Computed values

Q: What does LDA give for orthorhombic iron pernitride (space group Pnnm) (remark: doubtful: it includes the strain energy of another functional's geometry)?
A: The enthalpy of formation is -0.37 eV atom⁻¹.

Q: What does GGA-PBEsol give for In3NP2 (space group Imm2)?
A: The enthalpy of formation is -0.06 eV atom⁻¹.

Task: estimate the GGA-PBEsol result for tetragonal CoNi2Zn (space group I4/mmm).
Answer: enthalpy of formation -0.06 eV atom⁻¹

Q: What does r²SCAN give for Hf2Au3 (space group P4/nmm)?
A: The enthalpy of formation is -0.61 eV atom⁻¹.